compound & system & theory & remark & segregation energy from a substitutional site in bulk NiSi (negative if bound) (most stable site) [eV] \\
\hline
Al substitution for Si at the (011) TB in MnP-type NiSi & area per solute atom of 0.66 nm² & DFT-r2SCAN & not checked against measurements & 0.07 \\